DFT results

When BaTiO3 (P4mm) is measured, the electron mass is 6.5 m_e (n-type). r2SCAN meta-GGA gives tetragonal BaTiO3 (P4mm) (-1% uniaxial strain along [100]) (remark: doubtful) an electron effective mass of 0.67 m_e.
r2SCAN+D3(BJ) gives B3P2As (I-4m2) (uniaxially strained by +1% along [100], zero transverse strain) an electron effective mass of 0.32 m_e.
DFT (PBEsol) predicts that Zn5CdS6 (R3m) (uniaxial strain ∥ [0001]: -1%) has an electron effective mass of 0.16 m_e.
r2SCAN+rVV10 gives GaB3N3P (P3m1) (remark: doubtful) an electron effective mass of 0.43 m_e.
DFT (PBEsol) predicts that ordered SrHf0.5Ti0.5O3 (Pmm2) (under biaxial strain of +3% in the (001) plane) has an electron effective mass of 1.13 m_e.
Experiment gives unstrained TiO2 (anatase, I41/amd) an electron mass of 1 m_e (single crystal). DFT (PBEsol) predicts that TiO2(B) (uniaxial strain ∥ [010]: -1.5%) has an electron effective mass of 1.91 m_e.
PBE+D3(BJ) predicts that P-AuBr (uniaxially strained by -2.25% along [100], zero transverse strain) has an electron effective mass of 0.67 m_e.
DFT (PBEsol) predicts that TiMgO3 (P4mm) (remark: doubtful) has an electron effective mass of 0.94 m_e.